At the MS-B86bl level, AuPdSr2N (space group P4/mmm) shows a volume of 23.0 Å³/atom.
At the GFN1-xTB (tight binding) level, ordered Si0.5Sn0.5 (space group P3m1) (-1.2% biaxial strain parallel to (10-10)) shows a volume of 26.6 Å³/atom.
At the HSE06 level, VPd3Cu2 (space group P4/mmm) shows a volume of 13.6 Å³/atom.
At the PET-OMAD-S (machine-learned potential) level, CuSnBi (space group F-43m) shows a volume of 23.7 Å³/atom.